According to DFT-LDA, a (100) film of Sc2Zn2Sn (about 10 Å thick (on the ordered crystal's own axes)) has a calculated band gap E_g of 0.00 eV.
At the DD-r²SCANH level, Ca3Hf2SnN6 (C2/m) shows a calculated band gap E_g of 2.31 eV.
According to vdW-DF3-opt1, SrCuGe (110) (I41md) (film 4.6 angstroms in thickness) has a calculated band gap E_g of 0.00 eV.
At the HSE12s level, a 2D form of Hf4NbS10 (C2/m) (1L nanosheet) shows a calculated band gap E_g of 0.00 eV.
According to HISS, the (010) surface of Ba2ZnSn (P21/m) (9.6 Å film) has a calculated band gap E_g of 0.36 eV.
At the HSEsol level, TaV5C6 (010) (C2/m) (film 8.9 angstroms in thickness) shows a calculated band gap E_g of 0.00 eV.
At the DFT (PBEsol) level, the (010) surface of Sc6Au5Ag (Cmmm) (21.5 Å film) shows a calculated band gap E_g of 0.00 eV.
According to r2SCAN meta-GGA, Ca3MnGa3Ge2 (P-62m) has a calculated band gap E_g of 0.00 eV.